Computed values

- Li$_4$K$_2$PSb (Pmm2, #25): PBEsol calculated smallest direct gap 0.746 eV